DFT results

Mg6MnGa2, (10-10) film, about 14 Å thick (on the ordered crystal's own axes) / r2SCAN (remark: not the ground state) / WF 3.9 eV
Y2IrSi2 (P4/mbm), (100) surface plane, 9.7 Å thin film / HSE06 / WF 3.3 eV
CaAg3Ga3 (P2_1/m), (001) surface plane, 8.9 Å thin film / HSE06 (remark: doubtful) / WF 4.0 eV
NiSb2 (Pa-3), (001) surface, 9.3 Å film / HSE12s / WF 4.3 eV
Ba2Bi (I4/mmm), (100) surface plane, 7.8 Å thin film / PBEsol / WF 2.6 eV
LaRhSn2 (Cmcm), (001) surface, 4.6 Å film / HSE12 / WF 4.1 eV
IrCo2Ni, (11-20)-oriented film, ≈8 Å thick, Co → Rh substitution at the outermost Co sites / r2SCAN (remark: doubtful: this method may have relaxed the cell to another structure than the given one) / WF 4.5 eV
perovskite YVO3 (Pnma), (001) surface plane, 10.4 Å thin film / r2SCAN / WF 3.4 eV
Ti2NbZn3 (P4/mmm), (110) surface plane, 6.0 Å thin film / r2SCAN / WF 4.0 eV
BaMg2Si2 (I4/mmm), (100) surface, 13.8 Å film / r2SCAN / WF 3.1 eV
ScZrGe (P4/nmm), (001) surface plane, 7.5 Å thin film / HISS / WF 3.0 eV
TiSn2Pt2Se10 (C2/m), sheet, 2 layers / rVV10 / WF 5.6 eV